First-principles data

formula & theory & length of the breaking Al-O bond in the transition state [Å] & modulus of the imaginary harmonic frequency of the transition structure on a rigid slab [cm⁻¹] & net atomic Bader charges summed over the adsorbate in the transition state [e] & ZPE correction to the forward barrier [eV] \\
\hline
reaction Al(CH3CH(CH2)CH3)2(CH3O)* → Al(CH3CH(CH2)CH3)2* + CH3O* on Al-terminated D023-ZrAl3(110) & rev-vdW-DF2 & 3.01 & 79 & -1.30 & -0.03 \\